Nb6GaC4 in Cmcm
functional: r2SCAN
maximum ρλ over the transport axes: 27.6 ×10⁻¹⁶ Ω m²

Nb3MnB7 in Cmcm
functional: r2SCAN
maximum ρλ over the transport axes: 29.3 ×10⁻¹⁶ Ω m²